- MoN(PF3)3 adsorbed on Mo/N-terminated β-Mo2N(001): rev-vdW-DF2 (remark: the program warned about an electronic state) Mo–N bond distance in the adsorbate 2.23 Å
- clean TiN(100), inhibitor layer of diethyl sulfide (bound by Et2S → C2H5S* + C2H5*), in-plane cell area 1.78 nm²: rev-vdW-DF2//r2SCAN+rVV10 (remark: r2SCAN+rVV10 missed its lab check on layers' densities and losses; its electronic state is in doubt) reaction energy per molecule for raising the grafting density from 2.2 to 2.8 nm⁻² -0.15 eV
- planar-constrained hexagonal h-AlN with 4.17% of the cations replaced by B, in-plane cell vectors of the wurtzite phase's (0001) plane scaled by -2% biaxial strain, one special quasi-random Al46B2N48 cell: HSE06 on r2SCAN+rVV10 geometries (remark: not checked against measurements) relative energy with respect to the wurtzite film 569.4 meV per formula unit
- bare W(110), MoO2Cl2 adsorbed on a full inhibitor layer of dichlorodimethylsilane (bound by SiMe2Cl2 → SiC2H6* + 2 Cl*; 2.0 per nm²), 1.48 nm² cell, gas at 10 Pa: transition-state theory on r2SCAN+rVV10 (remark: not checked against measurements; the inhibitors move aside, over an unknown barrier; with estimated vibrations) log10(equilibrium coverage) of the molecularly adsorbed species at 400 °C, as a fraction of sites and with reactions neglected 0.0
- amorphous ZrO2 on amorphous Al2O3, O atom (bonded to 3 Zr at 2.06 to 2.12 Å; 4.9 Å from the defect's centre; 4.0 Å into the amorphous ZrO2 from the interface) at an O vacancy (charge 0; 0.3 Å into the amorphous Al2O3 from the interface) in a stack: r2SCAN ΔSCF on HSE06 geometries (remark: atoms' shifts narrowly missed their lab check; one small model of the interface) O 1s binding energy shift with respect to the same atom without the defect 0.03 eV
- a-HfO2/ML-WSe2, W atom (bonded to 5 Se at 2.49 to 2.53 Å and 2 W at 3.09 to 3.11 Å; 2.5 Å from the defect's centre; 3.1 Å into the monolayer WSe2 from the interface) at a Se vacancy (charge 0; 1.6 Å into the monolayer WSe2 from the interface) in a stack: PBEsol ΔSCF on HSE06+D3(BJ) geometries (remark: atoms' shifts narrowly missed their lab check; one small model of the interface) W 4f binding energy shift with respect to the same atom without the defect -0.01 eV, initial-state term of ΔEB(W 4f) relative to the same atom in the defect-free model 0.03 eV, final-state component of the W 4f CLS vs. the same atom in the defect-free cell -0.04 eV
- NbCl + Cl⁺ + 2e⁻ channel in the electron ionization of gas-phase NbCl2: r2SCAN-D4//ωB97X-D3(BJ) (remark: not checked against measurements) thermodynamic threshold (T = 0 K) 18.02 eV
- initially bare Cu(100), after adsorbing 15.8 O per nm², reaction O(g) → O(surface), 1.01 nm² cell: r2SCAN+rVV10 (remark: this method missed its lab check; a rebuilt layer, which a real surface needn't reach; r2SCAN+rVV10's magnetism here may be an artefact) ΔEr averaged over coverage from 0 to this value -4.43 eV
- clean Ge(001)-2×1, reaction SiH2(g) → SiH2* (addition to dangling bonds; the Si atom bridges the two sites) at the two atoms of one dimer (bare Ge and bare Ge), 2.56 nm² cell: HSE06-D3(BJ)//r2SCAN+rVV10 (remark: not checked against measurements; a structure isn't fully relaxed) ΔE_rxn from the separated reactants to the product -3.10 eV
- clean (111) surface of copper in comparison with amorphous SiO2 bearing 4.1 OH per square nanometer, initial uptake of HfCl4 after the inhibitor 1,2,4-triazole (100 Pa; a full layer wherever it stays), precursor gas at 10 Pa: transition-state theory on r2SCAN+rVV10 (no better than guessing on published processes) (remark: this method missed its lab check on sticking probabilities; first steps on ideal surfaces, not a film's selectivity; one patch of a glass that a learned potential made; the limits are for a further step that takes 1 s or no time; the slab has a lower form; this approach missed its lab check on selectivity; uptake on Cu(111) is rough) lower limit of log10 r_uptake(Cu(111)) − log10 r_uptake(SiO2) at 350 °C -1.3, upper limit of log10(R_Cu(111)/R_SiO2) for uptake at 350 °C 0.0
- NbO2 (I4_1/a, #88): RPBE//rev-vdW-DF2 (remark: not checked against measurements) formation energy from the elements -2.35 eV/atom [experimental value: NbO2 (deformed rutile, I41/a): formation enthalpy = -190.4 kcal/mol (298.15 K, third-law analysis of data at 1673-1823 K, H2 reduction equilibrium)]
- c-BP, point defect Si_P, net charge -1 per defect, number density 1 x 10^20/cm^3, scattering by free charge carriers excluded: PBEsol (partly with r2SCAN force constants) + T-matrix and Boltzmann transport (remark: the same calculation in r2SCAN missed its lab check on dopants that give free carriers; the change in the bonds probably reaches beyond the atoms calculated) LTC at room temperature with a 20 nm boundary MFP 32.8 W m⁻¹ K⁻¹, LTC at room temperature with a 100 nm boundary MFP 98.8 W m⁻¹ K⁻¹, LTC at room temperature with a 1000 nm boundary MFP 257 W m⁻¹ K⁻¹